Simulation summary

Sc4PdNi3 [R-3m], (10-10) surface, 5.2 Å film | HSEsol | vacuum work function 3.30 eV
YWO₄ [C2/c], (010) surface plane, film 10.9 angstroms in thickness | LDA | vacuum work function 3.75 eV
SbGaSe2Te, As substituting for Se (2-fold site) in a sheet, 1 in 8 | GGA-PBEsol (remark: doubtful: the cells may differ in a second way, such as a distortion that only some of them made, so their differences needn't come from the stated change) | vacuum work function 5.41 eV
PdGa₃Sn [P2₁/m], (010) surface plane, film 3.9 angstroms in thickness | r2SCAN+SOC | vacuum work function 4.32 eV
TiRh2 [Pnma], (100) surface, 10.5 Å film | HSE | vacuum work function 4.13 eV
Ru3Al2B2 [Cmmm], (100) surface, 4.5 Å film | r²SCAN | vacuum work function 4.49 eV
Ti₂Ni₃Cu [P3̄m1], (112̄0) surface plane, film 4.1 angstroms in thickness | TASK | vacuum work function 3.87 eV
Zr4N3 [I4/mmm], (100) surface, 11.4 Å film | r2SCAN+D3(BJ) | vacuum work function 2.69 eV
Mg₆Ir₂Ag [P3̄m1], (0001) surface plane, film 8.5 angstroms in thickness | r²SCAN | vacuum work function 3.28 eV
L12 VRh₃, (311) surface plane, film 5.7 angstroms in thickness | GGA-PBEsol | vacuum work function 4.53 eV
LaRuSi₂ [P2₁/m], (010) surface plane, film 10.2 angstroms in thickness | rVV10 | vacuum work function 3.80 eV
Hf₂CN [P4/nmm], (110) surface plane, film 4.6 angstroms in thickness | mBEEF | vacuum work function 2.63 eV
Hf2Pd3In [P-3m1], (10-10) surface, 12.0 Å film | GGA-PBEsol | vacuum work function 4.25 eV
FeCoZn, (110)-oriented film, thickness ≈ 10 Å, Ir substituted for the outermost Co | r²SCAN | vacuum work function 5.07 eV
La₃Si₂C₂ [I4/mmm], (100) surface plane, film 5.7 angstroms in thickness | LDA | vacuum work function 3.47 eV
TiNi₂Al₅, (100)-oriented film, ~8 Å thick, indexed on the ordered crystal's axes, outermost Al replaced by Si | HSE (remark: doubtful) | vacuum work function 4.88 eV